Mg-doped Σ5 (001) twist grain boundary in bcc Mo, solute coverage of one atom per 0.99 nm² / DFT (r2SCAN) (remark: not checked against measurements) / segregation energy to the free surface, referenced to a substitutional solute in bulk Mo, most favourable site on either fracture surface (negative favours segregation): -2.15 eV